Simulation summary

* Ag2MnPuO6 in R-3: r2SCAN net magnetization 0.49 T
* YNpBr6 in C2, No. 5: r2SCAN+rVV10 net magnetization 0.16 T
* Ag3AuF12 in P-1: r2SCAN net magnetization 0.002 T, DOS spin polarization at E_F -29 %
* CaNpTcO6 in P-31c, No. 163: r2SCAN net magnetization 0.37 T